Simulation summary

an intermediate of the gas-phase ligand exchange Ru(CH3)Cp(CO)2 + Al(CH3)3 → Ru(CH3)2(CO)2 + Al(CH3)2Cp (singlet, with both the old and the new bonds) was studied in ωB97X-D3(BJ), where its Al-C bond distance (bond that forms during the reaction) equals 2.05 Å and its Mayer bond order for the aluminum–carbon bond established in the course of the reaction equals 0.98.
Within ωB97X-D3(BJ), AlH2(CH3) + SiH4 → AlH3 + SiH3CH3 (gas-phase ligand exchange) is found to have a length of the reacting Al–C bond in the first reactant of 1.95 Å, a MBO(Al–C) for the reacting bond in the first reactant of 1.07, an Al partial charge in the first reactant (Hirshfeld scheme) of 0.52 e, a bond distance d(Si–H) (reactant 2, reacting bond) of 1.48 Å, a MBO of the reacting Si–H bond in reactant 2 of 0.96 and a Hirshfeld charge at the Si center of the second reactant of 0.29 e.